First-principles data

[r2SCAN meta-GGA] KAlSiO₄ in I-4, No. 82: lowest optical phonon frequency at Γ (imaginary shown as negative) = 77.75 cm⁻¹, ⟨ε∞⟩ = 2.260, static refractive index n(0) averaged over directions = 1.503, birefringence Δn (ne − no) = -0.003 [experiment: KAlSiO4 (kaliophilite): refractive index 1.532 (at 589 nm), size of the birefringence 0.005 (single crystal, at 589 nm)]
[N12] SrPdF6 in R-3: lowest optical phonon frequency at Γ (imaginary shown as negative) = 81.15 cm⁻¹, ⟨ε∞⟩ = 2.414, static refractive index n(0) averaged over directions = 1.554, birefringence Δn (ne − no) = 0.026
[PET-OMAD-S (machine-learned potential)] NiAs-type SnCu in P6₃/mmc, No. 194, +2.4% biaxial strain in (10-10), no Poisson relaxation: lowest optical phonon frequency at Γ (imaginary shown as negative) = 103.1 cm⁻¹
[MACE-MPA-0 (machine-learned potential)] Hf₂CCd in R3m, No. 160: lowest optical phonon frequency at Γ (imaginary shown as negative) = 63.44 cm⁻¹